Calculated properties

We ran r²SCAN+rVV10 on (cyclopentadienyl)tris(dimethylamido)hafnium adsorbed on a full inhibitor layer of N,N-dimethylaniline (bound by PhNMe2 → C8H10N* + ½ H2; 1.9 per nm²) on bare Ru(0001) surface (in-plane cell area 1.57 nm²) and found that its shortest distance from the molecule's H to an inhibitor's H is 2.02 Å, its height of the precursor's Hf above the undisturbed layer's top heavy atom is 3.1 Å and its net Bader charge of the adsorbed molecule is -0.01 e. When tetrakis(dimethylamido)hafnium adsorbed on a full inhibitor layer of pyrrole (bound by pyrrole → C4H4N* + ½ H2; 4.7 per nm²) on bare W(110) surface (in-plane cell area 1.48 nm²) is calculated with r²SCAN+rVV10, the shortest distance from the molecule's H to an inhibitor's H is 2.02 Å, the height of the precursor's Hf above the undisturbed layer's top heavy atom is 1.2 Å and the net Bader charge of the adsorbed molecule is 0.00 e. When bis(cyclopentadienyl)dihydridomolybdenum adsorbed on a full inhibitor layer of butanethiol (bound by BuSH → C4H9S* + ½ H2; 5.9 per nm²) on bare Mo(110) (1.54 nm² cell) is calculated with r²SCAN+rVV10, the shortest distance from the molecule's H to an inhibitor's H is 2.19 Å, the height of the precursor's Mo above the undisturbed layer's top heavy atom is 4.1 Å and the net Bader charge of the adsorbed molecule is 0.00 e. When bis(cyclopentadienyl)cobalt adsorbed on a full inhibitor layer of aniline (bound by aniline → C6H6N* + ½ H2; 5.4 per nm²) on bare Cu(111) (1.48 nm² cell) is calculated with r²SCAN+rVV10, the shortest distance from the molecule's H to an inhibitor's H is 2.20 Å, the height of the precursor's Co above the undisturbed layer's top heavy atom is 3.7 Å and the net Bader charge of the adsorbed molecule is 0.27 e. We ran r²SCAN+rVV10 on tricarbonyl(cycloheptatriene)molybdenum adsorbed on a full inhibitor layer of butylphosphonic acid (bound by BuPO3H2 → PC4H10O3* + ½ H2; 5.6 per nm²), less one molecule per cell, on pristine TiN(100) (in-plane cell area 1.78 nm²) (remark: its electronic state is in doubt) and found that its shortest distance from the molecule's H to an inhibitor's H is 2.14 Å, its height of the precursor's Mo above the undisturbed layer's top heavy atom is 2.5 Å and its net Bader charge of the adsorbed molecule is -0.08 e.